ωB97X-D3(BJ) run on gaseous GaCl3(NH3)⁺, doublet, cation of: amminetrichlorogallium finished: shortest central atom–ligand distance d(Ga–Cl) = 2.079 Å, center-to-ligand d_max(Ga–Cl) = 2.219 Å, Ga–N separation = 2.009 Å, θ_min(Cl–Ga–Cl) = 74 °, widest Cl–Ga–Cl angle = 128 °, smallest chlorine–gallium–nitrogen angle = 106 °